According to DFT (r2SCAN), ordered ZnSe0.5S0.5 (P-4m2, no. 115) (4 + 4 superlattice) has an effective mass of electrons of 0.16 m_0. At the r²SCAN-L level, YSeS (Pmmn, no. 59) (2 + 2 superlattice) (remark: doubtful) shows an effective mass of electrons of 0.36 m_0. At the PBEsol+D3(BJ) level, InSe (Pnnm, no. 58) shows an effective mass of electrons of 0.22 m_0. In experiments on InSe (phase not stated), the electron mass is 0.143 m_e. According to rev-vdW-DF2, ordered Zr0.5Ti0.5Cl2Br2 (P2, no. 3) (1 + 1 superlattice) (remark: doubtful) has an effective mass of electrons of 3.93 m_0. According to MS0, ordered ZnTe0.25S0.25Se0.5 (P222_1, no. 17) (2 + 2 superlattice) has an effective mass of electrons of 0.13 m_0. According to TASK, ordered InP0.5As0.25Sb0.25 (I-4, no. 82) has an effective mass of electrons of 0.06 m_0. According to DFT-PBEsol, Ba2SrMgSe2S2 (Pm, no. 6) (3 + 3 superlattice) has an effective mass of electrons of 0.42 m_0. According to DFT (r2SCAN), ordered In0.5Ga0.5P0.5As0.25Sb0.25 (P-4, no. 81) (2 + 2 superlattice) has an effective mass of electrons of 0.05 m_0.